{"formula": "HfZrSe2Te2", "sg": "#156", "xc": "PBE+D3(BJ)", "lattice parameter a [angstrom]": 3.800, "lattice parameter c [angstrom]": 12.68}
{"formula": "Mg3ZnSe2S2", "sg": "#65", "xc": "PBEsol", "ρ [g/cc]": 4.048, "mean nearest-neighbor separation [angstrom]": 2.566, "lattice parameter a [angstrom]": 7.535, "unit-cell edge length b [angstrom]": 10.43, "lattice parameter c [angstrom]": 3.763, "average distance from S to its 6 nearest neighbors [angstrom]": 2.644}